{"compound": "Sr2LaNbO6", "space_group": "R-3", "method": "MS-B86bl", "atomic volume [A^3/atom]": 16}
{"compound": "Zr4CN2", "space_group": "I-4m2", "method": "r2SCAN", "atomic volume [A^3/atom]": 14}
{"compound": "Ta2Ru3Al", "space_group": "P4/mmm", "method": "HSE06", "atomic volume [A^3/atom]": 15}
{"compound": "BeCd4Se5", "space_group": "R3m", "method": "r2SCAN", "atomic volume [A^3/atom]": 26}